{"formula": "ScCl3", "sg": "R-3", "xc": "rev-vdW-DF2", "remark": "has imaginary modes", "d_min(Cl-Cl) [angstrom]": 3.370, "shortest Cl-Sc interatomic distance [angstrom]": 2.492}
{"formula": "CdCl2-type NiCl2", "sg": "R-3m", "xc": "rev-vdW-DF2", "remark": "open d shells are described poorly without a U", "d_min(Cl-Cl) [angstrom]": 3.297, "shortest Cl-Ni interatomic distance [angstrom]": 2.390}
{"formula": "TiCl2 (titanium chloride)", "sg": "R3m", "xc": "rev-vdW-DF2", "d_min(Cl-Cl) [angstrom]": 3.165, "shortest Cl-Ti interatomic distance [angstrom]": 2.456, "d_min(Ti-Ti) [angstrom]": 3.253}
{"formula": "MoCl4 (molybdenum chloride)", "sg": "P-31m", "xc": "rev-vdW-DF2", "remark": "has imaginary modes; open d shells are described poorly without a U", "d_min(Cl-Cl) [angstrom]": 3.049, "shortest Cl-Mo interatomic distance [angstrom]": 2.287, "d_min(Mo-Mo) [angstrom]": 3.201}